DFT results

## RuW₃O₈ [Immm]
r2SCAN+D3(BJ) results
near-Fermi-level density of states (DOS, window half-width ≈ 0.4 eV): 0.405 states/eV per atom

## CsRbCaClI3 [Imm2]
r2SCAN meta-GGA results
density: 3.539 g/cm^3
average distance from each atom to its closest neighbor: 3.178 Å
a: 5.355 Å
cell parameter along the b axis: 6.115 Å
length of lattice vector c: 19.34 Å
average distance from Cs to its 9 nearest neighbors: 4.007 Å

## Cu2CdPbS2Se2 [C2]
PET-MAD-S 1.6 (machine-learned potential) results
remark: without LO-TO splitting
highest optical phonon frequency at Γ: 283 cm⁻¹

## SiBiTe₃ [P-31m]
DFT-LDA results
bulk modulus B_0: 27 GPa

## Ga₂BNP₂ [Cm]
r2SCAN meta-GGA results
electron effective mass m*: 0.34 m₀

## Ti₅In [P-62m]
SevenNet-l3i5 (machine-learned potential) results
remark: without LO-TO splitting
highest optical phonon frequency at Γ: 193 cm⁻¹

## YMoN3 [Pmc21]
DFT (PBEsol) results
directionally averaged hole effective mass (harmonic mean): 1.051 m₀
VRH shear modulus G: 72.81 GPa
aggregate Young's modulus Y (VRH): 188.4 GPa
polycrystalline Poisson's ratio ν (Hill average): 0.294
longitudinal wave velocity of the polycrystalline aggregate: 6.473 km s⁻¹

## ordered Ga₀.₅Al₀.₅P₀.₂₅Sb₀.₇₅ [Pmm2]
AM05 results
remark: doubtful: it includes the strain energy of another functional's geometry
E_form: -0.2 eV/atom

## Ru₆AlSi [P4/mmm]
r2SCAN meta-GGA results
mean atomic volume: 13 Å^3/atom

## Ta₅Zn [P-62m]
PET-OMAD-S (machine-learned potential) results
remark: without LO-TO splitting
highest optical phonon frequency at Γ: 186 cm⁻¹

## L-SbOF [Pnma]
HSE06 hybrid DFT results
theoretical band gap: 4.1 eV

## PbHg₂ZnTeS₃ [Pmm2]
DFT (PBEsol) results
remark: doubtful
direction-averaged optical dielectric constant: 8.915
polarization-averaged long-wavelength refractive index: 2.986

## MgZrFe₄ [F-43m]
r2SCAN+rVV10 results
remark: doubtful: the average over energy may be far from the value at the Fermi level itself, and can even change the other way
near-Fermi-level density of states (DOS, window half-width ≈ 0.2 eV): 0.917 states/eV per atom

## BiSbSeTe₂ [P2/m], under uniaxial strain of -1.5% in the [010] direction
r2SCAN+D3(BJ) results
strain energy per atom: 1.447 meV per atom
uniaxial stress (+ tensile, − compressive): -0.968 GPa

## Sc₃Co₆CdIn₂ [C2/m]
AM05 results
remark: doubtful: it includes the strain energy of another functional's geometry
E_form: -0.2 eV/atom

## ordered In₀.₅Ga₀.₅SeI [Cm], -0.75% (010) biaxial strain
rVV10 results
remark: without LO-TO splitting
highest optical phonon frequency at Γ: 238 cm⁻¹

## FeRh₂In [P4/mmm], under an applied pressure of 9 GPa
DFT (PBEsol) results
remark: without LO-TO splitting
highest optical phonon frequency at Γ: 243 cm⁻¹

## Sr₂RuBO₆ [Fm-3m]
HSE06 hybrid DFT results
remark: not the ground state
E_form: -1.7 eV/atom

## AgBiS [Pnma], using the AgSbS cell parameters
optB88-vdW results
near-Fermi-level density of states (DOS, window half-width ≈ 0.4 eV): 0.095 states/eV per atom

## V₃W₂ [Fmmm]
DFT (PBEsol) results
near-Fermi-level density of states (DOS, window half-width ≈ 0.4 eV): 1.033 states/eV per atom

## AlPO₄ [P2₁], -2.4% (001) biaxial strain
PET-OMat-S (machine-learned potential) results
softest optical mode frequency at q = 0 (negative if unstable): 55.82 cm⁻¹

## Ca4N2HI [R-3m]
DFT-LDA results
softest optical mode frequency at q = 0 (negative if unstable): 67.12 cm⁻¹

## Pd₂CuSn₄ [R-3m], -0.8% (10-10) biaxial strain
r2SCAN meta-GGA results
lattice strain perpendicular to the (10-10) planes: 0.977 %

## YLuPdZnO₆ [R3]
PBEsol+DMFT results
max. long-lived d moment (PM state): 0.000 Bohr magnetons
maximum equal-time d-shell moment: 1.103 Bohr magnetons

## ScRuGa [Cmcm]
DFT (PBEsol) results
remark: doubtful
resistivity ρ at 300 K: 59 μΩ cm

## BaSrZnGe [Amm2]
DFT (PBEsol) results
near-Fermi-level density of states (DOS, window half-width ≈ 0.2 eV): 0.666 states/eV per atom
mean magnitude of the group velocity on the Fermi surface: 2.207 10⁵ m/s
VRH shear modulus G: 16.38 GPa
aggregate Young's modulus Y (VRH): 41.31 GPa
direction-averaged ω_p: 1.636 eV
orientation-averaged ρλ product: 46.17 10⁻¹⁶ Ω m²

## BaPbMo₂O₈ [I-4]
r2SCAN meta-GGA results
theoretical band gap: 3.6 eV

## SrCaAu₂Zn [Imm2]
AM05 results
near-Fermi-level density of states (DOS, window half-width ≈ 0.2 eV): 0.476 states/eV per atom

## SrSnNb₂O₈ [C2/m]
SevenNet-0 (machine-learned potential) results
mean atomic volume: 17 Å^3/atom

## InGaTe [P3m1], +2% strain along [0001], no Poisson relaxation
HSE06 hybrid DFT results
near-Fermi-level density of states (DOS, window half-width ≈ 0.2 eV): 0.234 states/eV per atom
mean magnitude of the group velocity on the Fermi surface: 7.592 10⁵ m/s
strain energy per atom: 1.316 meV per atom
uniaxial stress (+ tensile, − compressive): 0.682 GPa

## CdSiP₂ [Pna2₁], using the ZnSiP₂ cell parameters
HSE06 hybrid DFT results
theoretical band gap: 2.5 eV
experiment: unstrained CdSiP2 (I-42d): band gap = 2.2 eV

## InAl4P3As2 [I-4m2]
DFT-LDA results
softest optical mode frequency at q = 0 (negative if unstable): 55.01 cm⁻¹